Computed values

Q: What does r²SCAN+rVV10 give for the (110) surface of CaMgAuAl in C2/m (8.1 Å film) (remark: doubtful: it includes the strain energy of another functional's geometry)?
A: The surface energy is 1.23 J/m².

Task: estimate the DFT (LDA) result for the (010) surface of HgCd$_4$S$_4$Te in Imm2 (8.5 Å film) (remark: doubtful: it includes the strain energy of another functional's geometry).
Answer: surface energy 0.45 J/m²

Task: estimate the HSEsol result for the (010) surface of W$_3$Ta$_4$ in Cm (8.0 Å film) (remark: doubtful: it includes the strain energy of another functional's geometry).
Answer: surface energy 3.74 J/m²

Q: What does DFT (LDA) give for the (11$\bar{2}$0) surface of In$_2$TeSe in R$\bar{3}$m (4.2 Å film) (remark: doubtful: it includes the strain energy of another functional's geometry)?
A: The surface energy is 0.44 J/m².

Task: estimate the DFT-PBEsol result for the (100) surface of LiFrPo in P4/nmm (7.7 Å film).
Answer: surface energy 0.26 J/m²

Q: What does hybrid DFT (HSE06) give for the (101) surface of Pb$_2$AlHf$_5$ in I4/mcm (4.9 Å film) (remark: doubtful: it includes the strain energy of another functional's geometry)?
A: The surface energy is 1.49 J/m².

Q: What does DFT (r2SCAN) give for the (001) surface of Cu$_3$Ag in Imma (14.7 Å film)?
A: The surface energy is 1.12 J/m².

Task: estimate the hybrid DFT (HSE06) result for the (11$\bar{2}$0) surface of AgV$_3$S$_6$ in R$\bar{3}$ (8.2 Å film) (remark: doubtful: it includes the strain energy of another functional's geometry).
Answer: surface energy 0.05 J/m²

Q: What does PET-OMat-S (machine-learned potential) give for the (100) surface of AlFeO$_4$ in I4$_1$md (9.3 Å film) (remark: not the ground state)?
A: The surface energy is 0.48 J/m².

Task: estimate the DFT (r2SCAN) result for the (111) surface of L12 InAg$_3$ (9.6 Å film).
Answer: surface energy 0.71 J/m²

Q: What does DFT-PBEsol give for the (001) surface of RuNbP in Pnma (10.7 Å film)?
A: The surface energy is 2.94 J/m².

Task: estimate the hybrid DFT (HSE06) result for the (100) surface of AlB2As3 in I-4m2 (7.1 Å film) (remark: doubtful: it includes the strain energy of another functional's geometry).
Answer: surface energy 1.02 J/m²

Task: estimate the DFT (r2SCAN) result for the (110) surface of NbTiC$_2$ in P4/mmm (6.6 Å film).
Answer: surface energy 1.58 J/m²

Q: What does EAM (force field) give for the (10$\bar{1}$0) surface of Mo$_2$Ti in P$\bar{3}$m1 (7.6 Å film)?
A: The surface energy is 2.34 J/m².

Task: estimate the DFT-PBEsol result for the (101) surface of FeCo$_2$ in I4/mcm (3.4 Å film).
Answer: surface energy 2.21 J/m²

Q: What does DFT-PBEsol give for the (110) surface of Mo$_3$W$_4$ in C2/m (8.6 Å film)?
A: The surface energy is 3.70 J/m².

Q: What does hybrid DFT (HSE06) give for the (010) surface of Sn$_2$Au$_2$CuAg in Cmme (13.3 Å film) (remark: doubtful: it includes the strain energy of another functional's geometry)?
A: The surface energy is 0.74 J/m².

Task: estimate the DFT-PBEsol result for the (11$\bar{2}$0) surface of Sr$_2$SbBr in R$\bar{3}$m (4.7 Å film).
Answer: surface energy 0.51 J/m²

Q: What does r²SCAN+SOC give for the (001) surface of In$_2$AuPd$_8$ in C2/m (6.0 Å film) (remark: doubtful: it includes the strain energy of another functional's geometry)?
A: The surface energy is 1.49 J/m².

Q: What does WC give for the (010) surface of Mg$_6$S$_5$Se in C2/m (16.6 Å film) (remark: doubtful: it includes the strain energy of another functional's geometry)?
A: The surface energy is 1.06 J/m².

Task: estimate the hybrid DFT (HSE06) result for the (010) surface of BiRhSr in P2$_1$/m (11.3 Å film) (remark: doubtful: it includes the strain energy of another functional's geometry).
Answer: surface energy 0.89 J/m²

Q: What does DFT (LDA) give for the (11$\bar{2}$0) surface of MoTaN$_2$ in P$\bar{3}$m1 (8.6 Å film) (remark: doubtful: it includes the strain energy of another functional's geometry)?
A: The surface energy is 3.18 J/m².

Q: What does hybrid DFT (HSE06) give for the (001) surface of ZnLa$_2$Ca in Immm (18.4 Å film) (remark: doubtful: it includes the strain energy of another functional's geometry)?
A: The surface energy is 0.99 J/m².

Q: What does HISS give for the (10$\bar{1}$0) surface of AlY$_6$Te$_2$ in P$\bar{6}$2m (14.2 Å film) (remark: doubtful: it includes the strain energy of another functional's geometry)?
A: The surface energy is 0.64 J/m².

Q: What does DFT (r2SCAN) give for the (11$\bar{2}$0) surface of AuLiH$_2$ in R$\bar{3}$m (7.8 Å film)?
A: The surface energy is 0.39 J/m².

Q: What does MACE-MPA-0 (machine-learned potential) give for the (010) surface of HgCu$_2$GeS$_3$Se in Cm (7.8 Å film)?
A: The surface energy is 0.39 J/m².

Q: What does BEEF-vdW give for the (110) surface of Mo$_6$WNb$_2$ in C2/m (8.4 Å film) (remark: doubtful: it includes the strain energy of another functional's geometry)?
A: The surface energy is 3.20 J/m².

Q: What does DFT-PBEsol give for the (100) surface of AlPd$_2$Ba in Pmmn (6.5 Å film)?
A: The surface energy is 1.01 J/m².

Task: estimate the BEEF-vdW result for the (10$\bar{1}$1) surface of In in P6$_3$/m (8.2 Å film) (remark: doubtful: it includes the strain energy of another functional's geometry).
Answer: surface energy 0.27 J/m²
When In (phase not stated) is measured, the mean surface energy is 0.674 J/m² (high temperature, printed temperature unit doubtful).

Task: estimate the PET-OMat-S (machine-learned potential) result for the (100) surface of Pt$_3$Si in Pnma (13.8 Å film).
Answer: surface energy 1.50 J/m²

Task: estimate the DFT (r2SCAN) result for the (010) surface of InAl3P3As in Cm (6.0 Å film).
Answer: surface energy 0.95 J/m²

Task: estimate the DFT-PBEsol result for the (101) surface of Ga$_3$Cs$_2$ in I4/mmm (17.3 Å film).
Answer: surface energy 0.16 J/m²